DFT results

HSE06 hybrid DFT gives langasite-type BTGS a calculated energy band gap of 5.63 eV.
r²SCAN, at 300 K with vibrations predicts that FeOsSi2 (P21) has an equilibrium volume at 300 K (r2SCAN + phonons) of 12.53 Å3/atom.
r²SCAN+rVV10 gives K3SbSe3 (P213) a net magnetic moment μ of 0.00 μB per atom.
r²SCAN, with independent particles predicts that ScTi3N4 (Cmmm) has a k (film, λ = 193 nm) of 1.89 and a Re(ñ) of the film at 193 nm of 2.35.
r2SCAN meta-GGA predicts that the (310) surface of Y3Zn4Si4 (Immm) has a specific surface energy of 0.94 J/m².
HSE06 hybrid DFT predicts that Ba8In8O19 (Cm) has a static dielectric constant κ of 16.4.
r2SCAN meta-GGA predicts that Al5Sb3Te3 (Pmm2) has a D_calc of 4.29 g/cm^3, a signed distance to the hull of all other phases (positive above) of 11 meV per atom and an atomization energy per atom of 3.34 eV/atom.
r2SCAN meta-GGA gives Sc3TeSe3 (I4132) a D_calc of 4.75 g/cm^3, a signed distance to the hull of all other phases (positive above) of 66 meV per atom, an atomization energy per atom of 4.90 eV/atom and an electronic density of states at the Fermi level N(EF) of 0.45 per eV per atom.